First-principles data

When a shorted capacitor of polar (Pca21) Hf0.5Zr0.5O2 (001) between O-ended IrO2(100) electrodes (8 cation planes thick, ordered alloy, rutile IrO2 strained to fit the film, abrupt single-domain model, polarization counted from cubic fluorite, with 1/2 O added and 1/2 H added for each outermost cation at its top interface, polarized toward the top interface, at the interface that the polarization points toward) is calculated with r2SCAN+rVV10 (remark: not checked against measurements; the film reconstructed here), the maximum O–cation rumpling at the film's termination (positive for O outward) is 1.32 Å.